Computed values

Calculations on an amorphous SiO2–HfO2 dielectric stack incorporating a layer of Gd–Zr–O with cation fractions of 50% Gd and 50% Zr with r²SCAN (remark: a learned potential made the glass) yield an added thickness of 2.66 Å and an energy per cation from its crystalline oxide of 0.105 eV.
Calculations on P63mc ZnO(0001)B on P-3m1 HfSe2(0001), fit 2 with r2SCAN+rVV10 with HSE06 band edges yield a valence offset (film less substrate) of -0.172 eV and a conduction offset (film less substrate) of 1.35 eV.
With r2SCAN+rVV10, we obtain for a film of monoclinic Sb2AsS2(20-1) on rhombohedral Sb2Te3(0001) a work of separation of 0.358 J/m², a shortest distance across of 3.45 Å and an interface dipole of 0.0181 eV.
With r2SCAN+rVV10 with HSE06 band edges, we obtain for the rhombohedral MnTiO3(10-14)/cubic Cs2SnCl6(110) heterojunction a valence offset (film less substrate) of 2.11 eV and a conduction offset (film less substrate) of 1.54 eV.
With r2SCAN+rVV10, we obtain for P63/mmc Ti2GaN(0001) on I-42d CuAlS2(101) a shortest distance across of 2.37 Å and an interface dipole of 0.428 eV.
Calculations on cubic Tb3Al [Pm-3m] with r²SCAN (remark: 4f moments left out; the magnetic order is undecided) yield a largest atomic moment of 0.16 μB, a magnetisation of 0.08 T, a size of the spin polarisation at Fermi level of 5 % and a lead of parallel spins over the best other order of 2 meV per magnetic atom.
Calculations on Si-doped Cu at 800 K with r²SCAN yield a free energy of segregation to grain boundaries of -0.407 eV, a segregation energy at the deepest site of -0.515 eV and a volume added per dissolved atom of 0.768 Å³.
Calculations on YOI on ZrNCl with r2SCAN+rVV10 with HSE06 band edges yield an electron barrier from the lower sheet into the upper of 2.16 eV.